DFT results

Within r2SCAN+rVV10, Hf1 O7 Ta2 in Ima2, no. 46 is found to have a V/N of 12.1 A^3/atom.

The (010) facet of Mo1 O7 Pt2 in P21/c, no. 14 was studied in r²SCAN, where its surface energy σ equals 0.56 J/m2.

Ag2Bi2O3 in C2 was studied in r2SCAN+rVV10, where its E_form equals -0.88 eV/atom.

Within r²SCAN, the (120) facet of orthorhombic CoTe2 in Pnnm, no. 58 is found to have a workfunction of 4.87 eV.

The (10-11) surface of HgCd2O3 in R-3m was studied in r²SCAN, where its surface energy σ equals 0.74 J/m2.

Within r²SCAN, Fe1 O3 Y1 in P63cm, no. 185 is found to have an E_form of -2.79 eV/atom.

Mo1 N4 Sr1 Zn2 in Pnma, no. 62 was studied in r²SCAN, where its V/N equals 13.8 A^3/atom.

AgSc2O2(PO4) in P-1 was studied in r2SCAN+rVV10, where its calculated energy gap equals 2.84 eV.

Within r2SCAN+rVV10, As2 Cd1 Sn2 in R-3m, no. 166 is found to have an E_form of -0.10 eV/atom.

Within r²SCAN, the (310) surface of Fe2CoIr3 in Cmmm is found to have a surface energy σ of 2.77 J/m2.

Li1 Ni1 O2 in I41/amd, no. 141 was studied in r2SCAN+U, where its maximum local moment m_max equals 0.98 Bohr magnetons, its net magnetization equals 0.00 T and its energy by which FM order is favored over the best competing order equals -6.9 meV per magnetic atom.

Within r²SCAN, the (105) facet of As2 Ba3 Cd2 O5 Sc2 in I4/mmm, no. 139 (remark: may be polar) is found to have a surface energy σ of 0.89 J/m2.

CrF5 in Pbcm was studied in the RPA on the spins' coupling (on r2SCAN+U's orbitals), where its E_AFM − E_FM (RPA) equals -3 meV per magnetic atom.

Hf1 Nb1 Ni2 in R3m, no. 160 was studied in r²SCAN (remark: the magnetic order is undecided), where its net magnetization equals 0.02 μ_B/atom.

Within r²SCAN, NiTi2V2N3 in P21/m is found to have an E_form of -1.34 eV/atom.

Ba1 La1 Li1 S2 Te1 in Pnma, no. 62 was studied in r²SCAN, where its mass per unit volume equals 4.78 g/cm³, its ΔE vs. competing phases equals 75 meV per atom and its cohesive energy of the solid equals 4.68 eV/atom.